1. α-cristobalite SiO₂(101) with 4.9 single Si-OH groups per nm², reaction O-H* + Hf(MeCp)2Me(OMe) → O-Hf(MeCp)2Me* + MeOH (first ligand exchange), cell cross-section 1.63 nm² parallel to the surface: r²SCAN+rVV10 d(H–O) at the TS (bond formed) 1.27 Å, d(Hf–O) at the TS (bond formed) 2.38 Å, TS bond length of the O–H bond that is cleaved 1.14 Å, TS bond length of the Hf–O bond that is cleaved 2.22 Å, lower bound on the imaginary frequency of the transition state 371 cm^-1